Simulation summary

monoclinic La2GaN3 in No. 15 was studied in HSE06, where its computed band gap equals 2.63 eV.
Within HSE06, orthorhombic CaSiO3 in No. 19 is found to have a computed band gap of 6.66 eV.
orthorhombic GdTiO3 was studied in r²SCAN+U, where its computed direct band gap equals 1.14 eV.
tetragonal LiCd2InS4 in No. 121 was studied in HSE06, where its mean atomic volume equals 24.2 Å³/atom.
Within r²SCAN+rVV10, cubic ordered AlSb0.125As0.875 in No. 216 is found to have a formation energy from the elements of -0.54 eV atom⁻¹.
Within r2SCAN, tetragonal ZnCN2 in No. 122 is found to have a theoretical density of 3.35 g/cm^3, an energy above the convex hull of competing phases of -131 meV/atom and an E_coh of 4.81 eV atom⁻¹.
Within r2SCAN, famatinite-type Cu3AsSe4 is found to have a compression modulus of 69 GPa.
Within r2SCAN, the neutral gallium vacancy in hexagonal Sc2GaTe in No. 194 is found to have a change in total supercell magnetisation on introducing a vacancy of 0.00 Bohr magnetons.